Ba₅AuAg₄ in P4/mmm, no. 123
functional: DFT (PBEsol)
heat of formation: -0.29 eV/atom

Pd6MnNiS8 in P2/m
functional: MACE-MPA-0 (machine-learned potential)
heat of formation: -0.39 eV/atom

BaPt₂Zn₄ in P4₂/mnm, no. 136
functional: DFT (r2SCAN)
heat of formation: -0.59 eV/atom

BaCu4P2 in R-3m
functional: hybrid DFT (HSE06)
remark: doubtful: it includes the strain energy of another functional's geometry
heat of formation: -0.47 eV/atom

TaMo₂S₆ in Cm, no. 8, 2D form, 1 layer thick
functional: vdW-DF3-opt2
remark: doubtful: it includes the strain energy of another functional's geometry
heat of formation: -1.03 eV/atom

Ba₃Pd₂Zn₄ in C2/m, no. 12
functional: PET-OMat-S (machine-learned potential)
heat of formation: -0.41 eV/atom

Cs₃GaAs₂ in C2/c, no. 15
functional: PBEsol+D3(BJ)
heat of formation: -0.53 eV/atom

MgLaAu₄Zn₂ in R3̄m, no. 166
functional: DFT (PBEsol)
heat of formation: -0.51 eV/atom